LDA predicts that Pd5Au4Ag2 (P-1) has a density of states within about 0.4 eV of the Fermi level of 0.679 states/eV per atom.
r2SCAN predicts that the Bi_Se defect (site 1 of 4) in HfSeTe (P3m1) (1 of 16 replaced) has a density of states within about 0.4 eV of the Fermi level of 0.198 states/eV per atom.
GAM gives Ti5WRu6 (Immm) a density of states within about 0.4 eV of the Fermi level of 0.724 states/eV per atom.
HSE06 predicts that Au substituting for Pd in Sc4PdNi3 (R-3m) (1 in 4) has a density of states within about 0.4 eV of the Fermi level of 0.524 states/eV per atom.
SCAN+rVV10 gives the Pb_In defect in Hf4In2BN (P-3m1) (1 of 8 replaced) a density of states within about 0.4 eV of the Fermi level of 0.350 states/eV per atom.
WC predicts that Ir substituting for In in AuIn2 (Fm-3m) (1 in 16) (remark: doubtful) has a density of states within about 0.4 eV of the Fermi level of 0.410 states/eV per atom.
r²SCAN+SOC predicts that the In_Al defect in lanthanum aluminum germanide (P6_3/mmc) (1 of 12 replaced) has a density of states within about 0.4 eV of the Fermi level of 0.379 states/eV per atom.
rMS-RPBEl predicts that Bi substituting for Te (site 1 of 3) in Hf2TiSe3Te3 (P3m1) (1 in 12) has a density of states within about 0.4 eV of the Fermi level of 0.294 states/eV per atom.
GAM predicts that the Li_Zn defect in YHfZn2 (P4/mmm) (1 of 16 replaced) has a density of states within about 0.4 eV of the Fermi level of 0.734 states/eV per atom.
r²SCAN+rVV10 predicts that the Ti_Mo (q = 0) defect (site 2 of 3) in TiMo7 (R-3m) (32 atoms per supercell) has a density of states within about 0.4 eV of the Fermi level of 0.558 states/eV per atom.
PBEsol predicts that the Ru_Fe defect in MnFeIr2Co2Ga2 (P-4m2) (1 of 4 replaced) has a density of states within about 0.4 eV of the Fermi level of 0.555 states/eV per atom, a spin polarisation near the Fermi level of 17.26 %, a net spin moment of the cell of 35.23 μB and a largest spin moment on one atom of 3.143 μB.
r2SCAN predicts that TaRuPt4 (F-43m) has a density of states within about 0.4 eV of the Fermi level of 0.698 states/eV per atom, a spin polarisation near the Fermi level of -26.81 % and a largest spin moment on one atom of 1.762 μB.
TM gives Sr3TaAl2O9 (P-3m1) a density of states within about 0.4 eV of the Fermi level of 0.344 states/eV per atom.
r²SCAN-L predicts that the W_Ta defect (site 3 of 3) in ordered Ta1.5Nb2.5C3Si (P3m1) (W doping level: 11.1%) (remark: doubtful) has a density of states within about 0.4 eV of the Fermi level of 0.405 states/eV per atom.
HSE06 gives MgNi2 (Fd-3m) a density of states within about 0.4 eV of the Fermi level of 0.619 states/eV per atom.
r2SCAN gives MgNi6Ga8 (R-3) a density of states within about 0.4 eV of the Fermi level of 0.305 states/eV per atom.
optPBE-vdW predicts that Pd8Zn2Sb (C2/m) has a density of states within about 0.4 eV of the Fermi level of 0.471 states/eV per atom.
r2SCAN gives the Mn_Cu defect (site 3 of 6) in Pt2NiCu5 (P-4m2) (Mn doping level: 5%) a density of states within about 0.4 eV of the Fermi level of 0.557 states/eV per atom, a spin polarisation near the Fermi level of -31.56 %, a net spin moment of the cell of 8.206 μB and a largest spin moment on one atom of 4.052 μB.
BEEF-vdW predicts that TiCoGe (Pnma) has a density of states within about 0.4 eV of the Fermi level of 0.770 states/eV per atom.
r²SCAN+rVV10 predicts that a neutral Ir-on-Al antisite (13-fold site) in Ir2CoAl4 (R-3m) (28-atom cell) has a density of states within about 0.4 eV of the Fermi level of 0.540 states/eV per atom.
r2SCAN gives the Va_Ti (q = 0) defect in TiCoAl5 (P4/mmm) (28 atoms per supercell) a density of states within about 0.4 eV of the Fermi level of 0.363 states/eV per atom.
r2SCAN gives the Zn_Se (q = 0) defect (site 3 of 3) in Y6ZnSe5 (C2/m) (36 atoms per supercell) a density of states within about 0.4 eV of the Fermi level of 0.369 states/eV per atom.
mBEEF predicts that Mg2Cu3Ge (R-3m) has a density of states within about 0.4 eV of the Fermi level of 0.259 states/eV per atom.
r2SCAN predicts that a sheet of Hf2Ti2VSe10 has a density of states within about 0.4 eV of the Fermi level of 0.257 states/eV per atom, a spin polarisation near the Fermi level of 55.96 % and a largest spin moment on one atom of 1.392 μB.